{"compound": "low-density a-InGaZnO₄ (ρ = 5.24 g/cm³)", "system": "H atom (neighbours In at 1.79 Å (which has 4 O), In at 2.14 Å (5 O); nearest O at 2.62 and 2.77 Å) at an O vacancy holding two H (charge +1; as two H on metals; the missing O was bonded to 2 In and 2 Zn; nearest metals In at 2.0 Å, In at 2.2 Å, Zn at 2.2 Å, Zn at 2.3 Å and Ga at 3.4 Å)", "method": "LAK on r2SCAN geometries", "remark": "a learned potential made the glass; this form is never the stable one in HSE06", "one-third of the trace of the ¹H hyperfine tensor [MHz]": 0.6, "¹H A-tensor principal value (smallest by absolute value) [MHz]": -0.3, "middle eigenvalue of the ¹H hyperfine matrix (ordered by magnitude) [MHz]": -1.2, "principal value of A(¹H) with the largest magnitude [MHz]": 3.3}